First-principles data

| formula | case | method | remark | relative energy vs. the sphalerite-type polymorph [meV/atom] |
|---|---|---|---|---|
| B1 cadmium(II) sulfide | starting from the halite prototype | r²SCAN+rVV10 | doubtful: it includes the strain energy of another functional's geometry | 40.03 |